First-principles data

According to DD-RSH-CAM, a Rh_Ge center in Ge (germanium) (remark: a further charge may be stable; this method missed its lab check) has a lowest stable charge of -1 e. At the HSE06 (relaxed in HSE06) level, V_O in amorphous In-Ga-Zn-O (In:Ga:Zn = 3:1:1 at. ratio) (N = 168 atoms, sample 6, EF − E_CBM = 0, with respect to ½O₂) (remark: a learned potential made the glass; not checked against measurements) shows a lowest formation energy plus long-range migration barrier (charge +2) of 3.44 eV. According to HSE06, the Sn_In–V_In complex in bixbyite indium oxide (charge -1, spin 1/2, on the In site with 6 O at a mean 2.18 Å and the In site with 6 O at a mean 2.19 Å, about C1 symmetry, nucleus: In with 6 O at 2.11 to 2.24 Å, 2.23 Å from the atom with the most spin) (remark: this charge is never the stable one) has a quadrupole coupling eQVzz/h of ¹¹⁵In of 157 MHz, a field-gradient asymmetry η of 0.53, a net spin on the atom (in its Voronoi cell) of -0.006 electrons, a net s spin on the atom (in its PAW sphere) of -0.006 electrons, a net p spin on the atom (in its PAW sphere) of -0.005 electrons and a net d spin on the atom (in its PAW sphere) of 0.002 electrons. According to r2SCAN+rVV10, O₂ adsorbed on the fluorinated wurtzite ZnO(101̄0) surface with a surface F density of 11.9 nm⁻² (associative (non-dissociative) adsorption at 0.75 nm⁻²) (remark: the surface is metastable, as it has a lower form) has a net Bader charge on the adsorbate of 0.00 e, a vacuum level shift on adsorption of -0.04 eV and a magnitude of the adsorbate's Hirshfeld spin moment of 1.98 μB. At the HSE06-D3(BJ)//r2SCAN+rVV10 level, the reaction Zr* + F* + HI(g) → ZrI* + HF(g) at a top Zr atom (originally bonded to already come out onto the surface, 6.4 Å from its site, and has 6 F) on F-terminated m-ZrO₂(1̄11) (18.0 F nm⁻²) (on a reconstructed surface, cell area 1.33 nm²) (remark: not checked against measurements; the surface has many rebuilt forms, and lower ones may exist; the surface is metastable, as it has a lower form) shows a reaction energy of the ligand's uptake of 0.17 eV. At the vdW-DF2 level, CH3F adsorbed on Ru(0001), with a quarter layer of O in hcp hollows (2×2) (coverage 0.99 per nm², intact) (remark: not checked against measurements) shows an adsorption energy (negative if bound) of -0.44 eV. According to PBEsol, Gd-substituted polar orthorhombic ZrO₂ with Gd on 6.25% of cation sites and 1.56% of the O sites vacant to compensate it ((001) film with εxx = εyy = 0% in the film plane, one Zr₃₀Gd₂O₆₃ SQS supercell, all polar units switched together via the tetragonal phase) (remark: not checked against measurements) has a switching barrier of 28.3 meV per formula unit, an energy of the reversed state relative to the start, with the dopants left in place of 14.9 meV per formula unit and a spontaneous polarization (half the charge switched along c) of 48.6 μC/cm². At the r2SCAN-D4//ωB97X-D3(BJ) level, the gas-phase dissociative electron attachment e⁻ + GeEtCl → GeEt + Cl⁻ (remark: not checked against measurements) shows a thermochemical threshold energy at 0 K of 0.62 eV.